r2SCAN+U gives Cu2CdO4 [I41/amd] a V/N of 12.2 Å3/atom.

Boltzmann equation in r2SCAN gives GaAlF6 [R-3] (temperature: 300) an average lattice thermal conductivity at 300 K (r2SCAN) of 12.4 W/mK, a smallest eigenvalue of the κ_L tensor at 300 K (r2SCAN-BTE) of 10.96 W/mK, a max-to-min anisotropy ratio of the phonon thermal conductivity at 300 K from r²SCAN BTE calculations of 1.40, an average relative linewidth ⟨Γ/ω⟩ at 300 K from the r2SCAN phonon Boltzmann equation of 1.46 % and a relative coherence contribution to the lattice thermal conductivity at 300 K (BTE, r2SCAN) of 2.95 %.

r2SCAN+rVV10 predicts that Li2TlBi [Fm-3m] has a V/N of 22.4 Å3/atom.

r²SCAN predicts that MnCo3 [P4/mmm] has a shear modulus of 112 GPa and a Young's modulus (Y) of 279 GPa.

r2SCAN+U predicts that NiPdO3 [R-3] has a B_0 of 200 GPa.

derived from AMSET without the carriers' screening of phonons (r2SCAN's bands fitted to HSE06's, with spin-orbit coupling), and from the phonons' Boltzmann equation (r2SCAN+rVV10) gives Cd8Te7Se [F-43m] a p-type zT_max at 300 K using the computed κ_lat of 0.05.

Boltzmann equation in r2SCAN+U predicts that NiRu(BO3)2 [R-3] (temperature: 300) (remark: without scattering by spins) has an isotropically averaged lattice contribution to the thermal conductivity at 300 K (DFT+U, r2SCAN functional) of 17.7 W/mK, a r2SCAN+U BTE phonon thermal conductivity κ_ph in the direction of poorest heat conduction at 300 K of 14.53 W/mK and a lattice thermal conductivity anisotropy κ_max/κ_min at 300 K (r2SCAN+U, BTE) of 1.33.

Boltzmann equation in r2SCAN+U predicts that Y2Cu(SO4)2(TeO3)2 [P-1] has an off-diagonal share of the phonon thermal conductivity at 300 K in an r2SCAN+U BTE calculation of 14.08 % and a mean relative phonon linewidth at 300 K (r2SCAN+U) of 2.5 %.

r2SCAN+rVV10 gives TlCu3In6GeTe13 [R3] a crystallographic density D_x of 5.93 g/cm3, a signed distance to the hull of all other phases (positive above) of 37 meV atom⁻¹ and a cohesive energy of the solid of 3.11 eV/atom.

PBEsol gives Ca2Mo2C3 [C2/m] a crystallographic density D_x of 4.82 g/cm3, a signed distance to the hull of all other phases (positive above) of 159 meV atom⁻¹ and a D(E_F) of 0.50 per eV per atom.

r²SCAN predicts that SrCuSi [P6_3/mmc] has a r2SCAN resistivity of a square wire of width 8 nm at 300 K of 23.6 μΩ cm.

HSE06 predicts that ZnIn2GeP4 [I-42m] has a calculated E_g^dir of 1.69 eV and a calculated E_g^SOC of 1.65 eV.

r²SCAN predicts that a (100)-oriented Li2MgCrRe2B6P12 surface [Cmc2_1] (treated as non-magnetic) (remark: may be polar) has a surface energy γ of 1.89 J m⁻².

Meep, on r2SCAN gives zincblende SnGe a wire-grid extinction ratio (ER) at λ = 193 nm of 9.4 dB and a wire-grid polarizer transmittance at 193 nm of 28 %.

r²SCAN predicts that BeB2O4 [P2_1/c] has an a-axis lattice thermal conductivity at 300 K (r2SCAN, phonon BTE) of 91.75 W/mK, a phonon thermal conductivity along b at 300 K from r²SCAN Boltzmann transport calculations of 102.35 W/mK, a c-axis phonon thermal conductivity κ_ph at T = 300 K (Boltzmann transport equation, r²SCAN meta-GGA) of 132.40 W/mK, a phonon mean-free-path at a normalised accumulated thermal conductivity of 0.5 at 300 K (Peierls–Boltzmann equation, r²SCAN) of 189.5 nm, a directionally averaged lattice thermal conductivity κ_l at 300 K for a monoisotopic composition (Peierls–Boltzmann equation, r2SCAN) of 111.26 W/mK and a four-phonon scattering fraction for heat-carrying modes at 300 K from the Boltzmann transport equation with r2SCAN of 1.3 %.

r2SCAN+rVV10 predicts that a (11-22)-oriented KYCd2Te4 surface [P-3m1] has a surface energy γ of 0.51 J m⁻².

r²SCAN gives LaMgZnNbN4 [P1] a formation energy of -1.10 eV/atom.

r2SCAN+rVV10 gives Sr2ZnAs2 [Ibam] a net magnetic moment μ of 0.00 μB per atom.

r2SCAN with independent particles and HSE06's gap, at long wavelengths predicts that Ca2AgCuO4 [Cmce] has a static birefringence Δn (IPA) of 1.758 and a static refractive index in the independent-particle approximation of 3.11.

r²SCAN predicts that Na2CaTa2Nb2O8 [P2/m] has a r2SCAN electron-phonon coupling constant λ at a doping of 0.05 electrons per atom of 1.00, an α²F-weighted log-average phonon energy from r2SCAN with 0.05 excess electrons per atom of 20.5 meV, an anisotropic T_c at a doping of 0.05 electrons per atom (r2SCAN) of 17.3 K and a superconducting critical temperature T_c with 0.05 added electrons per atom in r2SCAN of 16.4 K.

PBEsol gives Nb4CN3 [P3m1] a V/N of 10.6 Å3/atom.

r²SCAN gives CaNiH3 [Pm-3m] a smallest eigenvalue of the plasma frequency tensor of 5.23 eV, a principal plasma energy ratio ħω_p,mid/ħω_p,max of 1, a fraction of incident solar radiation absorbed by a flat surface of 39 %, a daylight transmittance at a film thickness of 200 nm of 6 %, a plasmonic quality factor −ε_1/ε_2 at 555 nm of 0.00 and a reflectance R at λ = 555 nm of 13 %.

HSE06 predicts that Al6Sb4Te3 [Imm2] has a calculated band gap of 1.53 eV.

r²SCAN gives InGa7N8 [Cm] a crystallographic density D_x of 6.26 g/cm3, a signed distance to the hull of all other phases (positive above) of 30 meV atom⁻¹ and a cohesive energy of the solid of 4.34 eV/atom.